Calculated properties

crystal  system  functional  remark  infrared intensity (per cell, field normal to the surface) [km/mol]
alpha-cristobalite SiO₂ (101) surface carrying 4.9 × 10¹⁴ single silanols/cm²  band of the umbrella of CH3 bonded to Mo (one mode per cell) at the reacting site after the step O-MoCl4* + AlMe3 → O-MoMeCl3* + AlMe2Cl (earlier: MoCl5 binds at O-H and loses Cl as HCl), 1.6 nm² supercell  r²SCAN+rVV10  not checked against measurements; the product may have lower forms  5.9